First-principles data

| formula | space group | system | theory | remark | ordinary RH at 295 K (H ∥ a, low-field limit, negative if electron-like) [×10⁻¹⁰ m³/C] | ordinary Hall coefficient for B ∥ b and ωcτ ≪ 1 at 295 K (RH < 0 for electrons) [×10⁻¹⁰ m³/C] | low-field ordinary Hall coeff. (295 K, B ∥ c, n-type negative) [×10⁻¹⁰ m³/C] | ordinary ⟨RH⟩ (295 K, B → 0, orientation average) [×10⁻¹⁰ m³/C] |
|---|---|---|---|---|---|---|---|---|
| Li4Ba3Bi4 | #71 | r2SCAN-optimized geometry with lattice parameters a < b < c | HSE06 + Boltzmann transport with a constant mean free path | the same calculation in r2SCAN missed its lab check; without dispersion, so weakly bound layers or chains may lie too far apart; its Fermi surface is small, so slight doping could change this greatly; so anisotropic that a polycrystal's value can lie far from the mean; numerically unsure, as it hardly conducts in one direction | 96.7 | 300 | -5.52 | 130 |